Computed values

At the r2SCAN level, C at a vacancy trap on the Si sublattice of trinickel silicide in Pm-3m (nearest neighbors of C: 4 Ni) shows a lowest of the three local vibrational mode energies of C (host atoms fixed) of 40 meV, an intermediate ħω of the three localized C modes in a rigid host lattice of 72 meV and an energy of the highest of the three local vibrational modes of C in a frozen host lattice of 72 meV.